Simulation summary

crystal	symmetry	functional	intensity reflection coefficient at 450 nm [%]	intensity reflection coefficient at 550 nm [%]	intensity reflection coefficient at 633 nm [%]	intensity reflection coefficient at 650 nm [%]
Li2NiPdCd2In2	P-4m2	r2SCAN	52	54	56	56
SrPd₂PtAs	P4/nmm, #129	r2SCAN	43	51	51	51
NiAl	Pmmn, #59	r2SCAN	42	43	42	42
ScZr3Ir4	Pmmm	r2SCAN	46	51	53	54